Formula & System & Method & Remark & Result \\
\hline
loss of one H atom from adsorbed CH2CHC to the surface, forming CHCHC* and H*, on Si-terminated TiSi2 (C54) (111) & - & RPBE//rev-vdW-DF2 & not checked against measurements & reaction energy for separately adsorbed reactants and products 0.25 eV \\
clean W(110) surface & reaction Hf(NMe2)4 → Hf(NMe2)3* + NMe2* (Hf(NMe2)4 = tetrakis(dimethylamido)hafnium) at a full inhibitor layer of butyl(dimethylamino)dimethylsilane (bound by SiMe2(nBu)(NMe2) → SiC8H20N* + ½ H2; 2.0 per nm²), surface cell area 1.48 nm² & rev-vdW-DF2//r2SCAN+rVV10 & not checked against measurements; a product has no bond to the surface, and might desorb & reaction energy to the adsorbed products, relative to the separated reactants 0.98 eV \\
reaction Mo(C6H6)2* + O* → Mo(C6H6)* + cyclo[CH(O)CHCHCHCHCH]* on Mo(110) & - & optB88-vdW//rev-vdW-DF2 & this method puts whole depositions too far uphill & reaction energy for separately adsorbed reactants and products -1.39 eV \\
dissociation step *CCHCHC → *CHCHC + *C on the (211) facet of Ir & - & r2SCAN+rVV10//rev-vdW-DF2 & not checked against measurements & reaction energy for separately adsorbed reactants and products -0.51 eV \\
reaction Rh(CH2CHCCH2)(Cp)* → Rh(Cp)* + CH2CHCCH2* on Rh(211) & - & rev-vdW-DF2 & this method puts whole depositions too far uphill & reaction energy for separately adsorbed reactants and products -0.17 eV \\
Br atom transfer from adsorbed SiBr3CH3 to the Si-terminated (112) surface of tetragonal MoSi2, leaving SiBr2CH3* & - & optB88-vdW//rev-vdW-DF2 & not checked against measurements & reaction energy for separately adsorbed reactants and products -1.43 eV \\
clean Ru(0001) surface & reaction [C6H17N2Si]* + MoO2Cl2 → Cl* + [C6H17N2Si]MoO2Cl* at a full inhibitor layer of bis(dimethylamino)dimethylsilane (bound by SiMe2(NMe2)2 → SiC6H17N2* + ½ H2; 1.9 per nm²), surface cell area 1.57 nm² & rev-vdW-DF2//r2SCAN+rVV10 & not checked against measurements & reaction energy to the adsorbed products, relative to the separated reactants -0.72 eV \\
bond scission in MoO(NH)Cl3* to give MoOCl3* and NH* on a β-Mo2N(001) slab terminated by Mo and N atoms & - & RPBE//rev-vdW-DF2 & this method puts whole depositions too far uphill & reaction energy for separately adsorbed reactants and products -0.40 eV \\
Co(CO)3* dissociation into Co(CO)2* and CO* on Co(0001) & - & RPBE//rev-vdW-DF2 & this method puts whole depositions too far uphill; a ligand is bound by another atom than usual & reaction energy for separately adsorbed reactants and products -0.21 eV \\
clean Si(001) 2×1 & reaction Si2H6(g) → Si2H5* + H* (dissociative adsorption) at neighbouring atoms of two dimers in one row (bare Ge and bare Ge), 2.36 nm² supercell & r2SCAN+rVV10 & not checked against measurements; a state with two lone dangling bonds may have a lower, spin-polarized form & reaction energy from separated reactants to product -1.79 eV \\
*C2H4 → *CH2CH + *H on the Co/Si-terminated CoSi2(110) facet & - & optB88-vdW//rev-vdW-DF2 & not checked against measurements & reaction energy for separately adsorbed reactants and products 0.41 eV \\
Cu2O(100) model of the Cu native oxide, with 5.6 bridging OH sites per nm² & reaction [C2H5O]* + Hf(NMe2)4 → NMe2* + [C2H5O]Hf(NMe2)3 (Hf(NMe2)4 = tetrakis(dimethylamido)hafnium) at a full inhibitor layer of ethanol (bound by EtOH + OH* → C2H5O* + H2O; 5.6 per nm²), surface cell area 1.43 nm² & rev-vdW-DF2//r2SCAN+rVV10 & not checked against measurements; in the adsorbed product the ligand only bridges to the surface & reaction energy to the adsorbed products, relative to the separated reactants 1.50 eV \\
reaction SiCl* + H* → HCl* + Si* on Si-terminated ZrSi2(021) (axes c < a < b) & - & r2SCAN+rVV10//rev-vdW-DF2 & not checked against measurements & reaction energy for separately adsorbed reactants and products 1.77 eV \\
bond scission in Ta(NH)F5* to give TaF5* and NH* on the N-terminated ε-TaN(10-11) slab & - & rev-vdW-DF2 & this method puts whole depositions too far uphill & reaction energy for separately adsorbed reactants and products -0.58 eV \\
the reaction TiCpCl* → TiCl* + (Cp)* on Al-terminated Al3Ti(110) & - & rev-vdW-DF2 & this method puts whole depositions too far uphill & reaction energy for separately adsorbed reactants and products 1.23 eV \\
Re(0001) with a terrace Cl coverage of 1.0 nm⁻² & etch step *Re + *Cl → ReCl(g) (the Re is an adatom, and takes Cl from the terrace), 1.05 nm² supercell & rev-vdW-DF2//r2SCAN+rVV10 & not checked against measurements & ΔE_r for forming the adsorbed products, before they desorb -0.24 eV \\
amorphous SiOCN containing 11 atomic percent hydrogen (modeled as Si40O40N18C10H14) & reaction Si-N + H2 → Si-H + H-N of one molecule with one Si-N bond, site-averaged over 3 representative bonds & r2SCAN on r2SCAN+rVV10 geometries & the same calculation in r2SCAN+rVV10 missed its lab check on reaction energies; the glass is a bond-switching model; at some sites the attacked bond doesn't fully break & overall reaction energy from the free gas molecule and guest-free glass to the product (negative if downhill) 1.84 eV \\
amorphous HfO2 with 6.7 OH per nm² & reaction O-H* + RuCpEt(CO)2 → O-RuEt(CO)2* + CpH (RuCpEt(CO)2 = dicarbonyl(cyclopentadienyl)(ethyl)ruthenium), 1.19 nm² cell & ωB97M-V//r2SCAN+rVV10 & not checked against measurements; one patch of a glass that a learned potential made & reaction energy to the adsorbed products, relative to the separated reactants -0.30 eV; E(separated products) − E(separated reactants) 0.52 eV; overall energy change from isolated reactants to isolated products (with annealing of the surface) 0.27 eV; product desorption energy 0.83 eV \\
a-SiO2 with a free-OH surface coverage of 1.4 groups/nm² & etch step (*O)3Si(OH) + HCl(g) → (*O)3SiCl + H2O(g) (HCl replacing OH), Si site with initial Si-O bond lengths of 1.62, 1.64, 1.64 and 1.66 Å, cleavage of the 1.62 Å bond, 1.45 nm² surface cell & HSE06-D3(BJ)//r2SCAN+rVV10 with a CCSD(T) cluster correction & not checked against measurements; one patch of a glass that a learned potential made; one site of one small amorphous model; other bonds change too; the surface is metastable, as it has a lower form & net energy change from isolated reactants to isolated products 0.15 eV; ΔE (separated reactants → adsorbed products) -0.17 eV; desorption energy of the gas-phase product 0.31 eV \\
surface reaction CH3CCHC_ads → CH2CCHC_ads + H_ads on single-crystal Ni(111) & - & optB88-vdW//rev-vdW-DF2 & not checked against measurements & reaction energy for separately adsorbed reactants and products -0.03 eV \\
bare TiN(100) & reaction HfCl3* → HfCl2* + Cl* (further dissociation; following HfCl4 → HfCl3* + Cl*; the grafted Hf is bonded to one N of the surface), 1.16 nm² cell & rev-vdW-DF2//r2SCAN+rVV10 & not checked against measurements; its electronic state is in doubt & ΔE_rxn 0.96 eV; ΔE_r to the product at the lowest-energy site found 0.80 eV \\
the reaction CH3F* → CH3* + F* on Al/Ir-terminated IrAl(110) & - & rev-vdW-DF2 & not checked against measurements & reaction energy for separately adsorbed reactants and products -1.03 eV \\
*Al(CH3)BrCl → *Al(CH3)Br + *Cl on the Al/Sc-terminated Al3Sc(111) facet & - & r2SCAN+rVV10//rev-vdW-DF2 & this method puts whole depositions too far uphill & reaction energy for separately adsorbed reactants and products -0.14 eV \\
amorphous Si3N4 with 4.3×10¹⁴ cm⁻² NH2 and 4.3×10¹⁴ cm⁻² NH & reaction C2H2N3* + H* → triazole at a full inhibitor layer of 1,2,4-triazole (bound by triazole + NH2* → C2H2N3* + NH3; 3.4 per nm²), surface cell area 1.16 nm² & r2SCAN+rVV10 & this method missed its lab check on layers' densities and losses; its edge-sharing tetrahedra may be unusually reactive; one patch of a glass that a learned potential made; the slab has a lower form & heat of reaction at the DFT energy level (ΔE), to adsorbed products 1.72 eV; overall reaction energy to the desorbed, non-interacting products 3.76 eV; product desorption energy 2.05 eV \\